Calculated properties

r2SCAN+rVV10 gives R3̄m KNdS₂(101̄4) deposited on P4̄m2 CdZnTe₂(112) [zincblende (110)] an interface separation energy of 0.412 J/m^2, a d_min (film–substrate) of 2.62 angstrom and an interfacial dipole shift of -1.08 eV.
r2SCAN+rVV10 predicts that R3m BaTiO₃(112̄0) deposited on I4̄2d ZnGeAs₂(110) has an interface separation energy of 1.06 J/m^2, a d_min (film–substrate) of 1.88 angstrom and an interfacial dipole shift of -1.74 eV.
r2SCAN+rVV10 predicts that P4₂/mnm GeO₂(101) deposited on R3̄ MgTiO₃(0001) has an interface separation energy of 0.877 J/m^2, a d_min (film–substrate) of 2.05 angstrom and an interfacial dipole shift of -0.163 eV.
r2SCAN+rVV10 predicts that F4̄3m GaAs(110) deposited on F4̄3m SiGe(110), lattice match 2 has an interface separation energy of 1.63 J/m^2, a d_min (film–substrate) of 2.40 angstrom and an interfacial dipole shift of -0.278 eV.
r2SCAN+rVV10 gives Im3̄m W(110) deposited on P4/mmm FePt(100) an interface separation energy of 4.93 J/m^2, a d_min (film–substrate) of 2.61 angstrom and a work function difference (W minus FePt) of 0.290 eV.
r2SCAN+rVV10 gives P6/mmm NbB₂(0001) deposited on Fdd2 Y₃Ge₅(001) an interface separation energy of 3.64 J/m^2, a d_min (film–substrate) of 2.47 angstrom and a work function difference (NbB₂ minus Y₃Ge₅) of 0.193 eV.
r2SCAN+rVV10 predicts that Fm3̄m TiN(100) deposited on P2₁/c As₂Se₃(010) (remark: this method failed a lab check: work of separation) has an interface separation energy of 0.857 J/m^2.
r2SCAN+rVV10 gives P4₂/n Hf₃Ge(100) deposited on Cm AlGa₃N₄(010) [wurtzite (11-20)] (remark: this method failed a lab check: work of separation) an interface separation energy of 3.48 J/m^2.
r2SCAN+rVV10 gives Pa3̄ PtAs₂(110) deposited on P6₃/mmc WSe₂(0001) an interface separation energy of 0.342 J/m^2, a d_min (film–substrate) of 2.97 angstrom and an interfacial dipole shift of 0.202 eV.
r2SCAN+rVV10 predicts that R3̄c GaF₃(011̄2) deposited on Pca2₁ ZrO₂(100) has an interface separation energy of 2.16 J/m^2, a d_min (film–substrate) of 1.89 angstrom and an interfacial dipole shift of 2.77 eV.
r2SCAN+rVV10 gives Pt(001)/orthorhombic perovskite-type NaTaO₃(120) (remark: this method failed a lab check: a work of adhesion's change between two substrates) a work of interfacial separation per unit area of 1.06 J/m^2, a work of adhesion Wad (at most 2γ_metal) of 1.06 J/m^2 and a Young contact angle θY of 125 deg.
r2SCAN+rVV10 gives F-43m BP(100) on F-43m CdTe(100), fit 2 an interface separation energy of 1.66 J/m^2, a d_min (film–substrate) of 2.24 angstrom and an interfacial dipole shift of 0.542 eV.